Computed values

underdense amorphous InGaZnO4 of density 5.24 g/cm³, O atom (bonded to 1 Ga and 2 Zn; 3.07 Å from the defect) at an O vacancy (charge 0; the missing O was bonded to 1 Ga and 3 Zn; nearest metals Ga at 1.6 Å, Zn at 1.7 Å, Zn at 2.5 Å, Zn at 2.6 Å and Zn at 3.7 Å)
functional: r2SCAN
remark: such values missed their lab check; a learned potential made the glass
¹⁷O quadrupolar coupling constant C_Q: 5.39 MHz
asymmetry parameter of the nuclear quadrupole interaction: 0.12

a-SiO2 with a surface OH coverage of 4.1 per nm², reaction O-[C3H9Si]* + Ru(EtCp)2 → O-Ru(EtCp)* + [C3H9Si]EtCp (Ru(EtCp)2 = bis(ethylcyclopentadienyl)ruthenium) at a full inhibitor layer of (dimethylamino)trimethylsilane (bound by SiMe3(NMe2) + H* → SiC3H9* + C2H7N; 2.8 per nm²), less one molecule per cell,, 1.45 nm² surface unit cell, gas-phase pressure of 10 Pa
functional: transition-state theory on r2SCAN+rVV10
remark: not checked against measurements; a higher saddle may lie on the way; from a constrained structure, not a true saddle; one patch of a glass that a learned potential made; the slab has a lower form; with estimated vibrations
log10 of the forward prefactor in s⁻¹ at 250 °C, with the adsorbed state as the initial state: 11.1
log10 k_fwd (k_fwd in s⁻¹, adsorbed reactant) at 250 °C: -26.5

amorphous HfO2 with 6.7 OH per nm², (cyclopentadienyl)tris(dimethylamido)hafnium adsorbed on a full inhibitor layer of 1,3-dimethylimidazol-2-ylidene (bound by IMe + H* → C5H9N2*; 0.8 per nm²), 1.19 nm² cell
functional: rev-vdW-DF2//r2SCAN+rVV10
remark: not checked against measurements; it binds more strongly between the inhibitors; one patch of a glass that a learned potential made
molecular ΔE_ads (negative for binding): -1.04 eV

C6H6 adsorbed on Mo(110)
functional: detailed balance with unit sticking on RPBE//rev-vdW-DF2
remark: the same calculation in rev-vdW-DF2 missed its lab check on binding energies
log10 of the desorption rate constant in s⁻¹ at 200 °C: 6.4
log10 of the desorption rate constant in s⁻¹ at 300 °C: 8.2
log10 of the desorption rate constant in s⁻¹ at 400 °C: 9.4

Si(001)-(2×1):Cl, reaction BH3(g) + Cl* → BH2* + HCl(g) (exchange with a surface group; the two bonds swap partners) at a surface Si atom, computational cell spanning 2.36 nm^2
functional: r2SCAN+rVV10
ZPVE correction to ΔE‡ referenced to the adsorbed reactants: -0.08 eV
ΔZPE (separated reactants → transition state): 0.00 eV
ZPE correction to E_ads (before reaction): 0.08 eV
ΔZPE (separated reactants → separated products): -0.02 eV